The etch step (*O)3Si(OH) + HF(g) + NH3(g) → (*O)3SiF + H2O(g) + NH3(g) (HF replacing OH, with NH3 as the proton's relay) on a-SiO2 (1.4 free OH nm⁻²) (Si site with initial Si-O bond lengths of 1.62, 1.64, 1.64 and 1.66 Å, cleavage of the 1.62 Å bond, 1.45 nm² surface cell) was studied in r²SCAN+rVV10 (remark: one patch of a glass that a learned potential made; one site of one small amorphous model; other bonds change too; the surface is metastable, as it has a lower form), where its bond length d_Si–F in the product for the bond formed in the reaction equals 1.58 angstrom.
Within r²SCAN+rVV10, the etch step (*Ge)(*Si)(*SiH)SiF + HF(g) + H2O(g) → (*Ge)(*Si)SiF2 + *SiH2 + H2O(g) (HF breaking the Si-Si dimer bond, with H2O as the proton's relay; Ge in place of one of the site's Si neighbours) on H-terminated Si(100)-(2×1), one H per dimer atom (1.18 nm^2 surface supercell) is found to have a bond distance of the new Si–F bond in the final state of 1.60 angstrom and a bond distance of the new Si–H bond in the final state of 1.48 angstrom.